Calculated properties

r2SCAN+rVV10 run on Cs₃LaBi₂O₆ (P3̄m1, No. 164) finished: calculated least direct gap = 3.35 eV, calculated band gap with spin-orbit coupling = 3.12 eV
HSE06 run on Y₂H₄Se (R3̄m, No. 166) finished: calculated least direct gap = 2.21 eV, calculated band gap with spin-orbit coupling = 1.92 eV
HSE06 run on Tl₆TeS₂ (P31m, No. 157) finished: calculated least direct gap = 1.44 eV, calculated band gap with spin-orbit coupling = 1.05 eV, calculated least direct gap with spin-orbit coupling = 1.19 eV
HSE06 run on CeYH₂Cl₄ (P6̄m2, No. 187) finished: calculated least direct gap = 4.16 eV
HSE06 run on HfZrON₂ (I4mm, No. 107) finished: calculated least direct gap = 3.19 eV, calculated band gap with spin-orbit coupling = 2.85 eV, calculated least direct gap with spin-orbit coupling = 3.12 eV
r2SCAN+U+rVV10 run on Mn(NH3)2Br2 (C2/m) finished: calculated least direct gap = 3.91 eV
r2SCAN+rVV10 run on Cs₂Ac₂USe₆ (C2/m, No. 12) finished: calculated least direct gap = 0.87 eV, calculated band gap with spin-orbit coupling = 0.85 eV
HSE06 run on NiFe₂Te₂ (Ibam, No. 72) finished: calculated least direct gap = 0.74 eV